MACE-MPA-0+D3(BJ) (machine-learned potential) gives trigonal InGaSe2 in P-3m1 a minimum optical phonon frequency ω_min at the Γ point (imaginary modes negative) of 13.24 1/cm.
GGA-PBEsol predicts that trigonal Si3C2Ge in P3m1 has a minimum optical phonon frequency ω_min at the Γ point (imaginary modes negative) of 85.72 1/cm.
PET-OMAD-S (machine-learned potential) predicts that orthorhombic Ta5WC6 in Cmmm has a minimum optical phonon frequency ω_min at the Γ point (imaginary modes negative) of -66.17 1/cm.
MEAM (force field) gives hexagonal FePd in P63/mmc a minimum optical phonon frequency ω_min at the Γ point (imaginary modes negative) of 56.62 1/cm.
GGA-PBE gives CoPtSi4 in R-3m a minimum optical phonon frequency ω_min at the Γ point (imaginary modes negative) of 81.64 1/cm.
GGA-PBE predicts that TaNbC2 in P-6m2 has a minimum optical phonon frequency ω_min at the Γ point (imaginary modes negative) of 109.1 1/cm.
PET-OMat-S (machine-learned potential) gives monoclinic AgCuS2 in P21/c (remark: doubtful: it relaxed to a cell whose proportions differ from the given one's by over 8%) a minimum optical phonon frequency ω_min at the Γ point (imaginary modes negative) of 54.16 1/cm.
PET-OMAD-S (machine-learned potential) predicts that InAlNSb in P3m1 has a minimum optical phonon frequency ω_min at the Γ point (imaginary modes negative) of 55.04 1/cm.
EAM (force field) predicts that CoCuAl2 in Pmn21 (remark: doubtful: it relaxed to a cell whose proportions differ from the given one's by over 8%) has a minimum optical phonon frequency ω_min at the Γ point (imaginary modes negative) of 95.96 1/cm.
SevenNet-0 (machine-learned potential) predicts that tetragonal SnSi2Ge3 in I-4m2 has a minimum optical phonon frequency ω_min at the Γ point (imaginary modes negative) of 63.09 1/cm.
PET-OMAD-S (machine-learned potential) gives trigonal InGa2As2Sb in P3m1 a minimum optical phonon frequency ω_min at the Γ point (imaginary modes negative) of 40.71 1/cm.
PET-OMat-S+D3(BJ) (machine-learned potential) predicts that orthorhombic Sb2Te3 in Pnma has a minimum optical phonon frequency ω_min at the Γ point (imaginary modes negative) of 12.78 1/cm.
SevenNet-l3i5 (machine-learned potential) gives trigonal GaVC2 in P3m1 a minimum optical phonon frequency ω_min at the Γ point (imaginary modes negative) of 65.38 1/cm.
MACE-MPA-0+D3(BJ) (machine-learned potential) predicts that monoclinic GaAl5P2As4 in Cm has a minimum optical phonon frequency ω_min at the Γ point (imaginary modes negative) of 82.96 1/cm.
PET-OMAD-S+D3(BJ) (machine-learned potential) predicts that rhombohedral InAl4P5 in R3m has a minimum optical phonon frequency ω_min at the Γ point (imaginary modes negative) of 46.71 1/cm.
GGA-PBEsol predicts that hexagonal TiTaSi2 in P-6m2 has a minimum optical phonon frequency ω_min at the Γ point (imaginary modes negative) of 134.8 1/cm.